GaAg$_3$Ca$_2$ (space group #166) by r²SCAN+rVV10 -> formation energy -0.31 eV/atom
AsS$_2$ (space group #166) by RPA@r²SCAN -> formation energy -0.04 eV/atom
NiUSb$_2$ (space group #129) by PET-OMat-S (machine-learned potential) (remark: not the ground state) -> formation energy -0.34 eV/atom
AlW$_5$Ti$_6$ (space group #71) by PBEsol -> formation energy -0.05 eV/atom
CoIrV$_2$ (space group #166) by HSE06 (remark: not the ground state; doubtful) -> formation energy -0.42 eV/atom
InCu$_3$SrTe$_4$ (space group #40) by r2SCAN -> formation energy -0.58 eV/atom
Ca$_3$Sr$_3$As$_4$Sb$_2$ (space group #189) by MS-B86bl -> formation energy -1.06 eV/atom
AlCuNi (space group #74) by MACE-MPA-0 (machine-learned potential) -> formation energy -0.17 eV/atom
InCdAsTe (space group #160) by PBEsol -> formation energy -0.25 eV/atom
AlZnNi$_4$Zr$_2$ (space group #164) by optB88-vdW -> formation energy -0.56 eV/atom
Mg3Zn4Si2 (space group P-62m) by PBEsol -> formation energy -0.07 eV/atom
Ru$_{12}$La (space group #139) by PBEsol -> formation energy 0.23 eV/atom
Ag$_2$AuS$_2$ (space group #12) by PBEsol -> formation energy 0.00 eV/atom
GaY$_3$Se$_2$ (space group #12) by PET-OMat-S (machine-learned potential) -> formation energy -1.43 eV/atom
Sn$_8$InTlZn$_6$Ba$_4$ (space group #121) by HSE06 -> formation energy -0.43 eV/atom
NiIn2O4 (space group Fd-3m), spins ferromagnetic by BLYP (remark: doubtful: it includes the strain energy of another functional's geometry) -> formation energy -1.19 eV/atom